Calculated properties

[r²SCAN on r²SCAN+rVV10 geometries] La in place of Hf paired with a vacancy of O at the 180° domain wall on (010) in polar orthorhombic (Pca21) HfO2, with the tetragonal pattern kept and the polar layers in register, charge +1, defect at (0, 0, 0) and (-0.25, -0.25, 0.25) of the non-polar parent's cell, 3-fold O site, one defect per 53 Å² of wall, wall moving with oxygen staying in its cation tetrahedron (remark: not checked against measurements): domain-wall motion barrier without the defect, for the same wall area = 0.282 eV
[LDA] yttrium-doped wurtzite Al0.67Sc0.33N (16.7% of cation sites), (0001) layer biaxially strained by -3%, one Al24Sc16Y8N48 quasirandom cell, no configurational averaging (remark: the same calculation in r2SCAN+rVV10 missed its lab check): electronic dielectric constant in the basal plane = 5.87, ε_zz^∞ (z ∥ c) = 6.05